Within r²SCAN, ruthenium at a Σ = 19 (331)[1-10] symmetrical tilt boundary in an fcc copper bicrystal (substituting for Cu 3.5 Å from the boundary plane, one solute atom per 1.11 nm²) (remark: this method missed its lab check) is found to have a segregation energy from a substitutional site in bulk Cu (negative if bound) of 0.12 eV.